Computed values

Si(100)-2×1 with the dangling bond of every dimer atom saturated by one F, etch step (*Si)SiF3 + HCl(g) → *SiH + SiClF3(g) (HCl breaking the last Si-Si back bond; once the site has reacted with 2 F2), 1.18 nm² cell by r²SCAN+rVV10 (remark: its k-points omit Γ, so the gap may be too wide) -> highest occupied level of the slab (before the step, relative to vacuum) -6.89 eV, lowest unoccupied level of the slab (before the step, relative to vacuum) -5.26 eV
HBr on hydroxylated monoclinic HfO2(001) with 7.6 bridging OH per nm², coverage 0.95 per nm², intact by r²SCAN+rVV10 (remark: at best metastable, as a reacted form is lower in r2SCAN+rVV10) -> shortest hydrogen bond (Br-H···O, from the adsorbate's H to the acceptor) 1.90 Å, largest change in Br-H bond length on adsorption 0.035 Å
gaseous TeH(SH) by PBE0-D3(BJ) -> dipole moment 0.99 D, HOMO energy -6.70 eV, calculated HOMO-LUMO gap 4.86 eV, zero-point energy 41.8 kJ/mol, standard entropy at 298 K 286 J/(mol K), harmonic wavenumber of the strongest infrared band 2114 cm-1
reaction HF + GeCl(OH)3 → HCl + GeF(OH)3 in aqueous solution, undissociated molecules at 1 mol/L in pure water, no explicit solvent by r²SCAN-D4/SMD//B3LYP-D4 (remark: checked against only a few measurements; the continuum hydrates HF too weakly) -> Gibbs energy of reaction at 25 °C 3.9 kJ/mol
gaseous WO2Me⁻, singlet, anion of: methyldioxotungsten by PBE0-D3(BJ)//ωB97X-D3(BJ) -> electronic energy of the triplet relative to the singlet 0.23 eV
amorphous Si3N4 film surface with NH2 and NH site densities of 4.3 and 4.3 nm⁻², respectively, reaction [C2H3O2]* + Ru(acac)3 → acac* + [C2H3O2]Ru(acac)2 (Ru(acac)3 = tris(acetylacetonato)ruthenium) at a full inhibitor layer of acetic acid (bound by AcOH + NH2* → C2H3O2* + NH3; 4.3 per nm²), less one molecule per cell,, 1.16 nm² cell, gas at 10 Pa by transition-state theory on r²SCAN+rVV10 (remark: not checked against measurements; its edge-sharing tetrahedra may be unusually reactive; one patch of a glass that a learned potential made; the slab has a lower form; with estimated vibrations) -> log10 of the net rate per site in s⁻¹, ignoring competing reactions (150 °C) -32.3, log10 of the net rate per site in s⁻¹, ignoring competing reactions (250 °C) -26.9, log10 of the net rate per site in s⁻¹, ignoring competing reactions (350 °C) -23.1
zinc-blende AlAs, Al-site P (PAl), charge +2, no free-carrier scattering, 1e20 defects/cm³ by r²SCAN + T-matrix and Boltzmann transport (remark: this method missed its lab check on dopants that give free carriers; the defect's scattering is probably a little low) -> lattice thermal conductivity at 300 K (free paths limited by boundaries to 20 nm) 7.74 W/(m K), lattice thermal conductivity at 300 K (free paths limited by boundaries to 100 nm) 18.7 W/(m K), lattice thermal conductivity at 300 K (free paths limited by boundaries to 1000 nm) 39.4 W/(m K)
gaseous AlMe(NCO), name: (isocyanato)(methyl)aluminium by ωB97M-V without VV10//ωB97X-D3(BJ) (remark: not checked against measurements) -> mean static electronic polarizability 10.9 Å³
dissociative electron attachment to gas-phase SFBr yielding F⁻ and SBr by B2GP-PLYP-D3(BJ)//ωB97X-D3(BJ) (remark: not checked against measurements) -> thermochemical threshold energy at 0 K -0.03 eV
Ru(0001) with one hcp-bound O atom per four top-layer Ru atoms (2×2 periodicity), Cl atom (bonded to B) of intact adsorbed BCl3, coverage 0.99 per nm² by r²SCAN ΔSCF on r²SCAN+rVV10 geometries (remark: not checked against measurements; at best metastable, as a reacted form is lower) -> core-level Cl 2p3/2 binding-energy shift (relative to Cl bonded to B in gaseous BCl3, after adding the adsorbate-free surface's work function) -2.97 eV, initial-state part of the Cl 2p3/2 shift (relative to Cl bonded to B in gaseous BCl3, after adding the adsorbate-free surface's work function) -0.65 eV, final-state (screening) part of the Cl 2p3/2 shift (relative to Cl bonded to B in gaseous BCl3, after adding the adsorbate-free surface's work function) -2.32 eV
amorphous In-Ga oxide (In:Ga = 1:5), Ga atom (bonded to 4 O; 2.46 Å from the defect) at interstitial H (charge +1; as a hydroxyl; nearest metals Ga at 2.5 Å, Ga at 2.5 Å, Ga at 2.7 Å, Ga at 2.8 Å and Ga at 3.1 Å) by LAK on r²SCAN geometries (remark: such values missed their lab check; a learned potential made the glass) -> quadrupole coupling C_Q of ⁷¹Ga -16.7 MHz
a free-standing (010) film of 6 cation layers cut from monoclinic (P21/c) Hf0.5Zr0.5O2, Hf and Zr in alternate planes, at +1.5% biaxial strain, bare by HSE06 on r²SCAN+rVV10 geometries (remark: not checked against measurements) -> surface energy (mean of both faces, relative to the equally strained crystal) 1.5 J/m², energy relative to the bulk monoclinic (P21/c) phase without strain 419.3 meV per cation, energy of the equally strained crystal that it was cut from relative to the bulk monoclinic (P21/c) phase without strain 5.5 meV per cation, magnitude of the difference between its faces' vacuum levels 0.01 eV
bare wurtzite ZnO(10-10), ordered monolayer of the phosphonic acid C4H11O3P (R-PO(OH)2 → RPO3H* + H*, R = butyl, H* on a surface anion), 2.39 molecules per nm², 2 per cell by BEEF-vdW on rev-vdW-DF2 geometries (remark: this kind of calculation missed its lab check; such changes were mostly too negative; protons moved, so the layer isn't quite the equation's product) -> change in work function on coating (the step in the vacuum level, with no band bending) -0.31 eV
single gas-phase pair of neutral Sc and Hg atoms, lowest electronic state found, relative to the separate atoms by scalar-relativistic ωB97M-V (remark: not checked against measurements) -> interaction energy (0.3 Å apart) 9496.9 eV, interaction energy (0.35 Å apart) 6374.6 eV, interaction energy (0.4 Å apart) 4384.7 eV, interaction energy (0.45 Å apart) 3096.4 eV, interaction energy (0.5 Å apart) 2251.0 eV, interaction energy (0.6 Å apart) 1265.9 eV
Gd-doped tetragonal (P42/nmc) Hf0.5Zr0.5O2 with Gd on 6.25% of cation sites and compensating vacancies on 1.56% of O sites, clamped to the polar phase's (001) plane at +3% biaxial strain, in its own lowest orientation, one quasi-random Hf15Zr15Gd2O63 cell by DFT (r2SCAN) (remark: not checked against measurements; the tetragonal cell is distorted, and is tetragonal only on average) -> mean optical permittivity 4.74
annealed N adlayer on CsCl-type IrAl(110), randomly deposited, areal density 7.9 atoms/nm², mean of 2 samples, 101 Å² surface cell by PBEsol + Boltzmann transport (remark: the same calculation in r2SCAN missed its lab check on pure metals; a wider cell would probably scatter more) -> diffuseness 1 - p of electron scattering (share of drift momentum lost, 0 if specular) 0.551, added resistivity times thickness per surface of a thick film (averaged over current directions) 22.49 μΩ cm nm, added resistivity times thickness per surface of a thick film (current along [001]) 19.06 μΩ cm nm, added resistivity times thickness per surface of a thick film (current along [1-10]) 25.79 μΩ cm nm
the reactant complex of the gas-phase abstraction Ru(cymene)(chd) + H → Ru(cyclo[C(CH(CH2)(CH3))CHCHC(CH3)CHCH])(chd) + H2, doublet; chd: 1,3-cyclohexadiene, cymene: p-cymene by ωB97X-D3(BJ) -> C-H distance (bond that the reaction breaks) 1.10 Å, C-H Mayer bond order (bond that the reaction breaks) 0.96, H-H distance (bond that the reaction forms) 2.70 Å, H-H Mayer bond order (bond that the reaction forms) 0.00
a-InGaZnO4, Zn atom (neighbours O at 1.90, 1.90, 1.97 and 2.12 Å; nearest metal Zn at 2.78 Å; 4.67 Å from the defect) at an O vacancy (charge +1; the missing O was bonded to 2 Ga and 1 Zn; nearest metals Ga at 2.3 Å, Zn at 2.7 Å, Ga at 3.2 Å, Ga at 3.3 Å and Zn at 3.5 Å) by LAK on r²SCAN geometries (remark: not checked against measurements; a learned potential made the glass; the isotropic part lacks core polarization; this form is never the stable one in HSE06) -> isotropic ⁶⁷Zn hyperfine coupling -15.1 MHz, principal ⁶⁷Zn hyperfine value (smallest in size) -14.0 MHz, principal ⁶⁷Zn hyperfine value (middle in size) -14.5 MHz, principal ⁶⁷Zn hyperfine value (largest in size) -16.8 MHz
antiparallel BL ZrSe2 in the AbC AcB → AbC BaC sliding transition, under a vertical pressure of 4 GPa, sites lettered from the bottom, anions in capitals by optB86b-vdW (remark: the same calculation in r2SCAN+rVV10 missed its lab check; sensitive to the choice of valence shells) -> width of a shear domain wall (Frenkel-Kontorova model) 2.61 nm
BH2OC(CF3)(CHC(CF3)(O))* on Rh(111) by rev-vdW-DF2 (remark: a bond is so stretched that an adsorbate may be little more than its pieces; some starts fell apart, so it may be short-lived) -> longest O-C bond length within the adsorbate 1.41 Å, longest C-C bond length within the adsorbate 1.54 Å, longest C-F bond length within the adsorbate 1.36 Å
non-crystalline Ga-Zn oxide of metal composition Ga:Zn = 1:1, interstitial H (charge -1) by DFT (r2SCAN) (remark: not checked against measurements; a learned potential made the glass; without the cell's charged background, about 0.2 eV higher per unit of positive charge; with the core hole its sign may differ; some sites include a lasting rearrangement of the glass; most sites probably have a lower form) -> initial-state O 1s binding-energy shift (averaged over the O within 4 Å of the defect, relative to the same atoms without it, mean over 8 sites) -0.10 eV, initial-state O 1s binding-energy shift (averaged over the O within 4 Å of the defect, relative to the same atoms without it, lowest of 8 sites) -0.19 eV, initial-state O 1s binding-energy shift (averaged over the O within 4 Å of the defect, relative to the same atoms without it, highest of 8 sites) -0.02 eV
titanium at the Σ3 (112)[1-10] symmetric tilt grain boundary in fcc aluminum, one solute atom per 0.78 nm² by RPBE (remark: only its sign in r2SCAN was checked against measurements; may depend on the cell's size) -> Rice-Wang change in the work of separation per solute atom (negative if embrittling) (solute at its most stable site on either fracture surface) 0.37 eV
wet-etch step in which HF in water breaks the Si-O bond of the SiO2 cluster model Si(OSiH3)F2-OSiH3, no further explicit waters, etchant at 1 mol/L, associative path by DLPNO-CCSD(T)/CBS//B3LYP-D4 plus ωB97M-V/SMD solvation (remark: this method missed its lab check) -> Gibbs energy of the reactant complex relative to the separated reactants (25 °C) 29.2 kJ/mol, Gibbs energy of the first transition state relative to the separated reactants (Si-F forms and H transfer, 25 °C) 120.8 kJ/mol, Gibbs energy of the intermediate relative to the separated reactants (adduct, 25 °C) 31.5 kJ/mol, Gibbs energy of the second transition state relative to the separated reactants (Si-O breaks, 25 °C) 31.4 kJ/mol, Gibbs energy of the product complex relative to the separated reactants (25 °C) 13.3 kJ/mol
bare TiN(100) surface, surface Ti atom (bonded to H and 5 N; 0.1 Å above the adsorbate-free surface's top heavy atom) beside reacted HCl (split into Cl (on Ti) and H (on Ti)), coverage 0.86 per nm² by PBEsol ΔSCF on r²SCAN+rVV10 geometries (remark: its lab check passed, but had no case like this; other products may be lower) -> core-level Ti 2p3/2 binding-energy shift (relative to the substrate's own line) 0.14 eV
an O vacancy in amorphous In-Ga-Zn oxide (In:Ga:Zn = 5:1:3), 168-atom sample no. 4 by HSE06 (relaxed in HSE06) + transition-state theory with r²SCAN prefactors (remark: a learned potential made the glass; not checked against measurements; corrected for the glass's own relaxation) -> activation energy of the defect's diffusivity (charge +2, 100 to 400 °C) 1.74 eV, log10 of the diffusivity's Arrhenius prefactor in cm²/s (charge +2, 100 to 400 °C) -1.2
CH3F adsorbed on Ni/Si-terminated NiSi(010) (axes b < a < c) by detailed balance with unit sticking on rev-vdW-DF2 (remark: this method missed its lab check on binding energies) -> log10 of the desorption rate constant in s⁻¹ (200 °C) 12.4, log10 of the desorption rate constant in s⁻¹ (300 °C) 12.6, log10 of the desorption rate constant in s⁻¹ (400 °C) 12.7
reaction Mo(PhEt)2* → Mo(cyclo[C(CHCH3)CHCHCHCHCH])(PhEt)* + H* on Mo(110) precovered with 4.6 CN per nm², 1.75 nm² cell, PhEt: ethylbenzene by optB88-vdW//rev-vdW-DF2 (remark: the same calculation in rev-vdW-DF2 missed its lab check on clean surfaces' barriers; it binds differently on the clean surface; the clean surface's cell may differ in width) -> energy of the transition state less that on the clean surface, both relative to the gas 0.55 eV
reaction between the adsorbates Ti(N(CH3)2)2Cl2 and AlCl3 that leaves Ti(N(CH3)2)2Cl and AlCl4 bound to the aluminum-terminated (110) face of gamma-TiAl by RPBE//rev-vdW-DF2 (remark: this method puts whole depositions too far uphill) -> reaction energy (each species adsorbed separately) 0.36 eV
S substituting for Si at the metastable form of the coincidence interface of C54 TiSi2(001) with N-terminated wurtzite AlN(000-1), substituting for Si 3.2 Å from the interface plane, one solute atom per 0.79 nm², matched at 4:9 surface cells, rotated by 0.1°, AlN strained by 2.5% and 1.9%, with a the shortest axis and c the longest by DFT (r2SCAN) (remark: not checked against measurements; an idealized interface, with no sites tried inside the AlN; the clean interface may be only metastable) -> segregation energy from a substitutional site in bulk TiSi2 (negative if bound) -0.56 eV
amorphous In-Ga-Zn oxide (In:Ga:Zn = 4:1:1), O atom (neighbours Zn at 2.01 Å (which has 4 O), In at 2.16 Å (6 O), In at 2.17 Å (7 O), In at 2.44 Å (6 O)), defect-free, quenched sample 4 by DFT (r2SCAN) (remark: not checked against measurements; a learned potential made the glass) -> initial-state O 1s binding-energy shift (relative to its element's mean in the defect-free film) -0.26 eV
amorphous phase of In-Ga-Zn-O with 1:3:2 cation stoichiometry, Ga atom (neighbours O at 1.87, 1.88 and 1.92 Å; H at 1.59 Å; nearest metal Zn at 2.85 Å; 1.59 Å from the defect) at an O vacancy holding two H (charge +2; as one H on metal and a hydroxyl; the missing O was bonded to 1 Ga and 3 Zn; nearest metals Ga at 1.7 Å, Zn at 2.1 Å, Zn at 2.2 Å, Zn at 2.7 Å and Ga at 3.0 Å) by r²SCAN ΔSCF (remark: not checked against measurements; a learned potential made the glass; includes a lasting rearrangement of the glass; without the cell's charged background, about 0.2 eV higher per unit of positive charge) -> core-level Ga 2p binding-energy shift (relative to its element's mean in the defect-free film) 0.49 eV
Cl_O in free-standing monolayer SnO by dielectric-dependent range-separated hybrid r²SCAN (remark: the defect holds the carrier little better than the perfect sheet does; the same atoms are lower as another defect; an unsure charge correction; such values missed their lab check) -> transition level above valence band (-1/-2) 4.59 eV, transition level below conduction band (-1/-2) 1.03 eV, transition level relative to the vacuum level (-1/-2) -2.46 eV